AlIn$_{2}$GaTe$_{4}$ [I222, orthorhombic]
functional: DFT (LDA)
remark: doubtful: it includes the strain energy of another functional's geometry
energy of mixing from In3GaTe4 and Al3GaTe4 in the I-42m structure: 51.85 meV/atom